{"compound": "ScAsS", "space_group": "P21/m, No. 11", "method": "r2SCAN", "net magnetization [μB/atom]": 0.0}
{"compound": "Cu3NbTe2Se2", "space_group": "Cmm2, No. 35", "method": "HSE06", "calculated minimum direct band gap [eV]": 2.12}
{"compound": "Sr4Cu2O7", "space_group": "C2/m, No. 12", "system": "temperature: 900, bands: hse06, carriers: electrons, doping: 19", "method": "r2SCAN's bands fitted to HSE06's (with spin-orbit coupling)", "band-gap energy of the bands employed, from HSE06 with spin-orbit coupling (SOC) [eV]": 2.05}
{"compound": "perovskite SmGaO3", "method": "r2SCAN", "remark": "4f moments left out", "net magnetization [μB/atom]": 0.0}
{"compound": "NdSbTe", "space_group": "P4/nmm, No. 129", "method": "r2SCAN+rVV10, with independent particles", "extinction coefficient κ of the film at a wavelength of 248 nm": 2.73, "n (film, λ = 248 nm)": 2.39}
{"compound": "Na2InAlTe4", "space_group": "I-4, No. 82", "method": "r2SCAN", "ε∞ (r2SCAN)": 5.45}
{"compound": "stannite Cu2CdSiTe4", "space_group": "I-42m, No. 121", "method": "AMSET without the carriers' screening of phonons (r2SCAN's bands fitted to HSE06's, with spin-orbit coupling)", "AMSET-calculated hole mobility μh at 600 K [cm²/Vs]": 91, "maximum p-type power factor at 600 K from AMSET [μW/(cm K²)]": 26.3, "S (AMSET, p = 10¹⁹ cm⁻³, T = 600 K) [μV K⁻¹]": 352, "peak p-type ZT at 600 K with an assumed lattice thermal conductivity": 0.88, "AMSET hole mobility along the second-best axis at 600 K [cm²/Vs]": 85, "1/τ_POP (holes, pure crystal, 600 K) [per ps]": 38.9}
{"compound": "Mg3NiO4", "space_group": "Pm-3m", "system": "transition: Néel", "method": "HSE06 fit to orders, Monte Carlo", "Néel temperature from HSE06 energy mapping [K]": 338}
{"compound": "Hf7ZrO16", "space_group": "P1", "method": "r2SCAN", "ΔHf [eV atom⁻¹]": -3.8}
{"compound": "Nd4Cu2O7", "space_group": "C2/m, No. 12", "method": "r2SCAN+U", "four-phonon scattering fraction for heat-carrying modes at 300 K from the Boltzmann transport equation with r2SCAN+U [%]": 20.0}
{"compound": "Li5MoO5", "space_group": "C2/m, No. 12", "method": "r2SCAN+DMFT at 600 K with no U on the anions", "conductivity spectral weight from 0 to 0.5 eV in DMFT, normalised to its band-theory value [%]": 78, "DMFT-calculated visible light transmission (VLT) through a 10 nm layer [%]": 95.4, "fraction of incident solar energy absorbed by the flat metal surface in DMFT [%]": 78, "DMFT absorption coefficient at 633 nm [per μm]": 1.5, "DMFT-calculated reflectivity R at λ = 633 nm [%]": 9, "band gap in the paramagnetic state (DMFT optics) [eV]": 0.0}
{"compound": "Ag2Ga2SeS3", "space_group": "C2, No. 5", "method": "r2SCAN", "modulus of rigidity [GPa]": 19, "elastic modulus [GPa]": 52}